- initially unpassivated, dimerized germanium (100) in the buckled p(2×2) structure, after adsorbing 15.6 fluorine atoms per nm², in-plane supercell area: 1.28 nm2: r2SCAN+rVV10 (remark: a rebuilt layer, which a real surface needn't reach; from a provisional projection) bond-averaged F-Ge ICOHP for added F atoms with Ge coordination number 1 -7.30 eV, mean BO(F–Ge) by ICOBI, added F bonded to 1 Ge 0.68